Computed values

formula & space group & case & method & remark & isotropic ¹¹B hyperfine coupling constant [MHz] & ¹¹B anisotropic hyperfine constant b (A∥ = a + 2b) [MHz] \\
\hline
h-BN & P6_3/mmc & Vac_N–Mg_B pair, at the measured lattice, charge -1, spin 1/2, about Cs symmetry, nucleus: B with 2 N at 1.46 to 1.55 Å, with the most spin, mean of 2 alike & r2SCAN on HSE06 geometries & in a test radical the isotropic part was over 25% off the all-electron value & 34.4 & 18.1 \\